DFT results

Q: What does r2SCAN+D3(BJ) give for Li₂CdTiO₄ in I-4, tetragonal?
A: The directionally averaged hole effective mass (harmonic mean) is 2.483 mₑ and the Γ-point frequency of the computational cell's topmost phonon branch is 735.0 cm-1.

Q: What does MACE-MPA-0 (machine-learned potential) give for PdV₂O₆ in P-1, triclinic (using the CuV₂O₆ cell parameters) (remark: without LO-TO splitting)?
A: The maximum zone-center phonon frequency (no LO-TO splitting) is 870 cm-1.